Simulation summary

| crystal | symmetry | case | functional | remark | result |
|---|---|---|---|---|---|
| monoclinic FeF2 | C2/m | (110) slab, d_slab = 3.7 Å | PBEsol+DMFT | not the ground state | max. long-lived d moment (PM state) 3.920 μB; max. instantaneous d moment 3.943 μB |
| triclinic CuTiO3 | P-1 | neutral Ti vacancy defect, 30-site supercell | mBEEF | - | net magnetic moment of the simulation cell (spin only) 0.000 μB; largest local magnetic moment (spin contribution) 0.639 μB |
| tetragonal Zr4PtAg | P4/mmm | (101) slab, d_slab = 9.5 Å | r²SCAN | - | average nearest-neighbor distance 2.882 angstrom; height difference between the highest and lowest nuclei in the film 8.298 angstrom; min. internuclear distance 2.707 angstrom |
| Mo2S3Te | Pmc21 | - | r²SCAN+rVV10 | - | lattice constant a 3.261 angstrom; b lattice parameter 5.615 angstrom; cell length c 13.13 angstrom; density ρ 5.741 g/cm3; average nearest-neighbor distance 2.453 angstrom; mean layer spacing 6.565 angstrom |
| monoclinic Ga4NP2As | Cm | (010) slab, d_slab = 7.4 Å | HSE06 | - | calculated energy band gap 2.30 eV |
| cubic ZrRhAs | F-43m | (110) slab, d_slab = 10.7 Å | HLE17 | - | ionization potential 4.44 eV |
| monoclinic Te3SeO8 | Pm | - | G0W0+BSE | - | median photon energy hν for optical transitions 6.603 eV |
| MnTeMoO6 | - | substitutional S on the O site (3-fold site) in a sheet, 1 of 24 replaced | optPBE-vdW | not the ground state | net magnetic moment of the simulation cell (spin only) 20 μB; largest local magnetic moment (spin contribution) 4.442 μB |